{"compound": "ordered CdTe0.25Se0.75", "space_group": "P-43m", "method": "bond-order (force field)", "enthalpy of mixing ΔH_mix from the F-43m end members CdTe and CdSe [meV per atom]": 4.681}
{"compound": "Cd4Te3Se", "space_group": "P-43m", "method": "DFT-HSE06", "remark": "doubtful: it includes the strain energy of another functional's geometry", "enthalpy of mixing ΔH_mix from the F-43m end members CdTe and CdSe [meV per atom]": 10.97}